Q: What does B3LYP-D4/C-PCM give for the intermediate in the aqueous cleavage of the W-N bond of WO2(OH)-NHWO2OH (a cluster model of the oxidised surface of a nitride of W) by H2O2 (keeping its O-O bond) (3 further explicit waters, etchant at 1 mol/L, a path on which the metal first binds the new group; at this point: with the bond whole and a new group other than water on the metal)?
A: The W-N distance (bond to the leaving group) is 2.401 Å.

Q: What does ωB97X-D3(BJ) give for the gas-phase protolysis WO(NH2)Cl3 + NH3 → WO(NH2)2Cl2 + HCl?
A: The W-N distance (new bond in the first product) is 1.92 Å, the W-N Mayer bond order (new bond in the first product) is 1.27, the Hirshfeld charge on the W in the first product is 0.72 e, the H-Cl distance (new bond in the second product) is 1.28 Å and the H-Cl Mayer bond order (new bond in the second product) is 0.99.

Q: What does ωB97X-D3(BJ) give for the gas-phase reaction WOF4 + SiH3N(CH3)2 → WO(N(CH3)2)F3 + SiH3F?
A: The W-N distance (new bond in the first product) is 1.90 Å, the W-N Mayer bond order (new bond in the first product) is 1.28, the Hirshfeld charge on the W in the first product is 0.88 e, the Si-F distance (new bond in the second product) is 1.61 Å, the Si-F Mayer bond order (new bond in the second product) is 1.06 and the Hirshfeld charge on the Si in the second product is 0.43 e.

Q: What does B3LYP-D4/C-PCM give for the first intermediate in the aqueous cleavage of the W-N bond of WO2(OH)-NHWO2OH (a cluster model of the oxidised surface of a nitride of W) by H3PO4 (3 further explicit waters, etchant at 1 mol/L, a path on which the metal first binds the new group; at this point: with the bond whole and a new group other than water on the metal)?
A: The W-N distance (bond to the leaving group) is 2.192 Å.